Calculated properties

| crystal | symmetry | functional | remark | result |
|---|---|---|---|---|
| CsYTe4 | P4/nbm | r²SCAN+rVV10 | - | valence-band separation Ev1 − Ev2 0.73 eV |
| orthorhombic Bi2LaF11 | Ibam, orthorhombic | DFT-r2SCAN | - | free-carrier plasma frequency 0.77 eV; Fermi velocity vF (rms) 2.26 ×10⁵ m/s; interconnect figure of merit ρλ 199 ×10⁻¹⁶ Ω m²; lowest plasma frequency ωp 0.33 eV; largest principal value of ωp 1.20 eV; figure of merit ρλ along the optimal transport axis 89.9 ×10⁻¹⁶ Ω m² |
| monoclinic GeIrTe4 | C2/m, monoclinic | r²SCAN+rVV10 | - | N(EF) including spin-orbit coupling 0.40 per eV per atom |
| C2H7CuNO6P2 | P21/c | r²SCAN+rVV10 | - | electron DOS mass mde 22 mₑ; effective density of states in the conduction band at 300 K 2.6e+21 per cm³; E(next same-spin CB) − E(lowest CB) 0.00 eV; valence-band hole effective mass 9.1 mₑ; DOS effective mass m*_DOS (holes) 9.6 mₑ; 300 K effective density of valence-band states NV 7.4e+20 per cm³ |
| Li4Ni2OF7 | Cm | DFT-HSE06 | - | largest unsigned sphere-projected magnetic moment among nickel sites 1.79 μB; largest unsigned sphere-projected magnetic moment among oxygen sites 0.76 μB |
| monoclinic Cs3HICl | P2_1/m, monoclinic | r²SCAN+rVV10 | - | shortest Cs–H distance 2.85 angstrom; shortest Cs–Cl distance 3.44 angstrom; shortest Cs–I distance 3.84 angstrom |
| monoclinic IrPdO4 | P2/m, monoclinic | DFT-r2SCAN | - | N_4d(EF) of Pd in states/(eV·Pd atom) 0.28; N_5d(EF) of Ir in states/(eV·Ir atom) 0.30; N_2p(EF) of O in states/(eV·O atom) 0.11 |
| orthorhombic IrNiLaCa | Amm2, orthorhombic | DFT-r2SCAN | - | incompressibility 54 GPa |
| Hf9W4S | P63/mmc | DFT-r2SCAN | - | atomic volume 20 Å^3/atom |
| CsZnPdF6 | Imma | DFT-r2SCAN | - | net spin moment 0.0 μB/atom |
| monoclinic HfY5As6 | C2/m, monoclinic | DFT-r2SCAN | - | Im ε_inter at ħω = 0.5 eV 2.7; Im ε_inter at ħω = 0.75 eV 0.80; Im ε_inter at ħω = 1 eV 1.3; Im ε_inter at ħω = 1.25 eV 4.8; Im ε_inter at ħω = 1.5 eV 6.9; Im ε_inter at ħω = 2 eV 9.9 |
| trigonal MgTbKBr6 | P-31c, trigonal | r²SCAN+rVV10 | - | electron DOS mass mde 2.3 mₑ; effective density of states in the conduction band at 300 K 8.9e+19 per cm³; spacing of the two lowest CBs 0.00 eV; valence-band hole effective mass 4.4 mₑ; DOS effective mass m*_DOS (holes) 10 mₑ; 300 K effective density of valence-band states NV 7.9e+20 per cm³ |
| monoclinic ZnRuLa2 | P2_1/m, monoclinic | DFT-r2SCAN | - | principal EFG component Vzz at the Ru site -6.72 ×10²¹ V/m²; quadrupole asymmetry parameter for ruthenium 0.34; absolute value of the nuclear quadrupole coupling constant of ruthenium 74.8 MHz; highest-frequency Ru NQR line 21.9 MHz; principal EFG component Vzz at the Zn site 3.94 ×10²¹ V/m²; quadrupole asymmetry parameter for zinc 0.27 |
| monoclinic PdNi3Ti2ZrAs4 | Pm, monoclinic | DFT-r2SCAN | metallic, and in good metals electrons carry most of the heat | K/G 2.24; P-wave velocity VP 5.58 km s⁻¹; sound velocity vT (shear mode) 2.95 km s⁻¹; average sound velocity 3.30 km s⁻¹; Debye temperature θD 393 K; minimum lattice contribution to the thermal conductivity 1.0 W/m-K |
| Ca2Rh3Ir2B4 | Fmmm | DFT-r2SCAN | - | average QTAIM atomic volume of Ca 12.7 Å³; average QTAIM atomic volume of Rh 17.4 Å³; average QTAIM atomic volume of Ir 19.5 Å³; average QTAIM atomic volume of B 8.6 Å³ |
| cubic WHfK2O6 | Fm-3m, cubic | DFT-r2SCAN | - | calculated minimum direct band gap with spin-orbit coupling 2.33 eV |
| La2Mg4NiRh | Amm2 | DFT-r2SCAN | - | atomic volume 23 Å^3/atom |
| tetragonal Ga4Zn3AuBa2 | P-4m2, tetragonal | DFT-r2SCAN | - | bare intraband plasma frequency ħω_p 4.86 eV; minimum principal-axis bare plasma energy ħω_p,min 3.81 eV; lowest plasmon frequency 10.98 eV; quasi-static Q_LSPR (−ε1/ε2) at 633 nm 0.40; solar absorptance αs (opaque) 37 %; luminous transmittance of a 10 nm thick film 29 % |
| orthorhombic C7H3N3O4 | Pbcn, orthorhombic | r²SCAN+rVV10 | - | conduction-band effective mass along a 1.7 mₑ; me* along b 7.6 mₑ; electron effective mass along c 10 mₑ |
| W3CrB3 | Cmcm | DFT-r2SCAN | - | incompressibility 349 GPa |
| tetragonal Fe4CaSi6 | I-42m, tetragonal | DFT-HSE06 | - | calculated bandgap 0.2 eV |
| AgCu2TeS | P21/m | DFT-r2SCAN | - | electron occupation of the 5p subshell per tellurium atom 4.6; normalized first moment of the occupied Te 5p projected density of states about EF -3.19 eV; electron occupation of the 3p subshell per sulfur atom 4.9; normalized first moment of the occupied S 3p projected density of states about EF -4.06 eV |
| C16H8Cl3Cu2N4S4Se4 | P-1 | r²SCAN+rVV10 | - | electron occupation of the 3p subshell per chlorine atom 5.7; normalized first moment of the occupied Cl 3p projected density of states about EF -3.49 eV |
| Ta3Mo2 | R-3m | DFT-r2SCAN | metallic, and in good metals electrons carry most of the heat | electronic heat conductivity λe at 300 K by the Wiedemann–Franz–Lorenz law 58 W/m-K; K/G 2.94; P-wave velocity VP 4.82 km s⁻¹; sound velocity vT (shear mode) 2.33 km s⁻¹; average sound velocity 2.62 km s⁻¹; Debye temperature θD 304 K; minimum lattice contribution to the thermal conductivity 0.80 W/m-K |
| monoclinic Ti2Gd2O7 | C2/m, monoclinic | DFT-r2SCAN | - | effective mass of electrons 9.20 mₑ |
| orthorhombic CuAsSe2 | Pna2_1, orthorhombic | r²SCAN shifted to the HSE06 gap | - | calculated absorption threshold measured from the band-gap energy 0.14 eV; E_onset (direct absorption, α = 10/μm) 1.22 eV; direct-transition absorption coefficient α(589 nm) 46 per μm; maximum theoretical PV efficiency for a 0.5-micrometer-thick absorber (direct absorption only) 18.0 % |
| monoclinic C12H28B10Si2 | C2/m, monoclinic | r²SCAN+rVV10 | - | E_f -0.1 eV per atom |
| triclinic V4Si4O13 | P-1, triclinic | r²SCAN+U | - | conduction-band effective mass along a 26 mₑ; me* at 12° from b 40 mₑ |
| rhombohedral Ca8AsP3Br4 | R-3m, rhombohedral | DFT-HSE06 | - | calculated fundamental gap including spin–orbit effects 2.18 eV |
| ScZr2 | Cmcm | DFT-r2SCAN | metallic, and in good metals electrons carry most of the heat | electronic heat conductivity λe at 300 K by the Wiedemann–Franz–Lorenz law 14 W/m-K; K/G 1.78; P-wave velocity VP 5.19 km s⁻¹; sound velocity vT (shear mode) 2.94 km s⁻¹; average sound velocity 3.27 km s⁻¹; Debye temperature θD 339 K; minimum lattice contribution to the thermal conductivity 0.75 W/m-K |
| monoclinic Zn2Ni2La3 | C2/m, monoclinic | DFT-r2SCAN | - | reflectivity (450 nm) 56 %; reflectivity (550 nm) 56 %; reflectivity (633 nm) 60 %; reflectivity (650 nm) 60 % |
| Hf5Sb9 | P4/n | DFT-r2SCAN | - | electron occupation of the 5d subshell per hafnium atom 3.2; normalized first moment of the occupied Hf 5d projected density of states about EF -2.53 eV; electron occupation of the 5s subshell per antimony atom 1.6; normalized first moment of the occupied Sb 5s projected density of states about EF -9.52 eV; electron occupation of the 5p subshell per antimony atom 3.4; normalized first moment of the occupied Sb 5p projected density of states about EF -3.12 eV |